Calculated properties

CuAlTeS (Cc), F on S's site, in the growth that favours it most by r²SCAN with HSE06 band edges => formation energy with the Fermi level at midgap 2.29 eV
Fe4Ni3O24P6 (010) (P-1), terminated by a half layer of O, with a half layer of O and FeO beneath by r²SCAN+U => surface energy γ 0.71 J/m²
C2H8Cl2CuN4 (11-1) (C2/c), terminated by 3 N, with H2N beneath, from the bulk band edges by HSE06 => E_vac − E_CBM 4.29 eV
Y2Mo3O12 (P-421m), F on O's site, site 8f at 0.04 0.81 0.1 by r²SCAN with HSE06 band edges => E(1+/0) - E_VBM 4.20 eV, E_CBM - E(1+/0) 0.82 eV